First-principles data

compound, symmetry, theory, in-plane electron effective mass m*_ab [m_e], electron effective mass m_e* along the c direction [m_e]
tetragonal CuScTe2, "P-421m, #113", r2SCAN+rVV10, 1.1, 0.45